Computed values

At the r2SCAN level, the (01-11) surface of GdGe₂LiZn₂ (P-3m1) shows a surface energy γ of 0.8 J/m^2.
According to r2SCAN, the (2 1 0) surface of Mo₂₄PtW₇ (Fm-3m) has a surface energy γ of 3.4 J/m^2.
At the r2SCAN level, the (1 0 1) surface of Fe₂GeO₅ (P-1) shows a surface energy γ of 1.0 J/m^2.
At the r2SCAN level, the (1 1 0) surface of BeCu (Pm-3m) shows a surface energy γ of 2.0 J/m^2.
At the r2SCAN level, the (1 0 0) surface of MnO₁₂Sr₄Ti₃ (Im-3m) shows a surface energy γ of 1.3 J/m^2.
According to RPBE, the (0001) surface of Cu₃Pd₁₃S₇ (R3m) has a surface energy γ of 0.7 J/m^2.
According to r2SCAN, the (1 1 1) surface of Heusler Au₂InZr has a surface energy γ of 1.0 J/m^2.
According to r2SCAN, the (111) surface of Zr4PtGa (I422) has a surface energy γ of 1.9 J/m^2.
At the r2SCAN+rVV10 level, the (1 1 0) surface of Cs₅IP₂ (I4/mcm) (remark: perhaps lowered by a distortion) shows a surface energy γ of 0.3 J/m^2.
According to r2SCAN, the (001) surface of Y8Rh5C12 (C2/m) has a surface energy γ of 1.6 J/m^2.
According to r2SCAN, the (0 0 1) surface of CuMgZr₂ (P4mm) has a surface energy γ of 1.1 J/m^2.
According to r2SCAN, the (1 1 1) surface of pyrochlore O₇Sm₂Sn₂ (remark: may be polar) has a surface energy γ of 1.7 J/m^2.
At the r2SCAN+D4 level, the (11-1) surface of VSe2I2 (C2/m) shows a surface energy γ of 0.2 J/m^2.
According to r2SCAN, the (11-21) surface of Cu2HfGa (P63/mmc) (remark: perhaps lowered by a distortion) has a surface energy γ of 1.9 J/m^2.
According to r2SCAN, the (2 0 1) surface of Cr₃Ir₇ (C2/m) has a surface energy γ of 3.1 J/m^2.
According to r2SCAN+rVV10, the (2 1 0) surface of BeTe₄Zn₃ (P-43m) has a surface energy γ of 0.6 J/m^2.
According to optB88-vdW, the (10-17) surface of S₂Sb₄Se (R-3m) has a surface energy γ of 0.5 J/m^2.
According to r2SCAN, the (100) surface of CoNiPt2 (P4/mmm) has a surface energy γ of 2.1 J/m^2.
At the r2SCAN level, the (0001) surface of C40 VSi2 (P6422) shows a surface energy γ of 2.1 J/m^2.
According to r2SCAN+rVV10, the (2 0 -3) surface of Al₇Pd₄Y₃ (C2/m) has a surface energy γ of 1.6 J/m^2.
At the r2SCAN+rVV10 level, the (1 0 1) surface of Cu₄Te₄Zr (I-42m) (remark: may be polar) shows a surface energy γ of 0.7 J/m^2.
At the r2SCAN level, the (1 0 5) surface of CuInMgTe₃ (I-42d) shows a surface energy γ of 0.4 J/m^2.
At the r2SCAN level, the (411) surface of Nd3Ni3Bi4 (I-43d) (no spin) shows a surface energy γ of 1.0 J/m^2.
According to r2SCAN, the (100) surface of TaV5C4 (C2/m) has a surface energy γ of 2.1 J/m^2.
According to r2SCAN+rVV10, the (011) surface of Ag8Sn3RuTe4S8 (Fmm2) has a surface energy γ of 0.4 J/m^2.
According to r2SCAN, the (2 1 0) surface of cubic perovskite MnO₃Sr has a surface energy γ of 1.4 J/m^2.
At the r2SCAN level, the (001) surface of Y2Ni2Ga (Immm) (no spin) shows a surface energy γ of 1.2 J/m^2.
At the r2SCAN+rVV10 level, the (2 0 -1) surface of Ga₁₅Ge₄Sb₈Te₄W (Cm) (remark: perhaps lowered by a distortion) shows a surface energy γ of 0.7 J/m^2.
According to r2SCAN, the (01-1) surface of Li3CuNb8O22 (P1) has a surface energy γ of 0.8 J/m^2.
At the r2SCAN level, the (1 1 2) surface of Pd₂Si₂Zr (I4/mmm) shows a surface energy γ of 1.6 J/m^2.
At the r2SCAN level, the (1 1 2) surface of Co₂Ge₂Ni (Pmma) shows a surface energy γ of 1.9 J/m^2.
According to r2SCAN, the (1 0 1) surface of Mo₃Si₃W₂ (Ibam) has a surface energy γ of 2.4 J/m^2.